DFT results

According to PBEsol, tetragonal Co$_{2}$IrTi (P4/mmm) (+0.5% equibiaxial strain in (110)) has a mean atomic volume of 12.1 Å3/atom.
At the HSE06 level, a 2D form of TiCoO$_{2}$Br$_{2}$ shows a largest local magnetic moment (spin contribution) of 2.650 μB.
At the r2SCAN level, orthorhombic SnCdZn$_{3}$Ag$_{3}$ (Pmm2) (-1.6% equibiaxial strain in (100)) (remark: doubtful: the k-mesh, or the interpolation on it, may be too coarse) shows a density of states N(E) averaged over approximately E$_{F}$ ± 0.2 eV of 0.295 states/eV per atom.
According to WC, L12 MnNi$_{3}$ has a total magnetic moment per atom of 1.16 μB per atom. Experiment gives it a saturation moment per atom of 1.015 μB (ordered, annealed 3 weeks at 470 C, extrapolated to infinite field and 0 K, specific magnetization).
According to vdW-DF-cx, orthorhombic Ti$_{2}$MoHfO$_{8}$ (Pmmm) has a total magnetic moment per atom of 0.15 μB per atom.
At the PET-OMat-S (machine-learned potential) level, GaAlAsSb (P3m1) (-1.6% biaxial strain in the (0001) plane) shows a mean atomic volume of 26.0 Å3/atom.
At the r2SCAN level, rhombohedral VCu$_{3}$SeS$_{3}$ (R3m) (+2.25% equibiaxial strain in (0001)) shows a mean atomic volume of 20.5 Å3/atom.
According to PBE, Sc2InHf2N5 (R-3m) (at 3 GPa) has a unit cell dimension a of 3.218 angstrom, a unit-cell edge length c of 43.01 angstrom, a ρ$_{calc}$ of 8.157 g/cm^3, an average nearest-neighbour interatomic distance of 2.257 angstrom, a minimum distance from Hf to its nearest neighbors of 2.098 angstrom and a distance from Hf to its farthest first-shell neighbor of 2.335 angstrom.
According to MACE-MPA-0 (machine-learned potential), monoclinic H$_{2}$CdTiO$_{4}$ (Pm) (remark: without LO-TO splitting) has a top zone-centre optical mode of 3237 cm-1.
At the r2SCAN+D3(BJ) level, orthorhombic diantimony tritelluride (Sb$_{2}$Te$_{3}$) (Pnma) shows a calculated minimum direct band gap of 0.620 eV.
According to LDA, tetragonal tungsten(VI) sulfide (WS$_{3}$) (P-42$_{1}$m) has a formation energy from the elements of -0.30 eV/atom.
According to PBEsol, PdNi (R-3m) (+1.5% biaxial strain in the (0001) plane, other dimensions held) (remark: doubtful) has a strain energy of 7.941 meV atom⁻¹.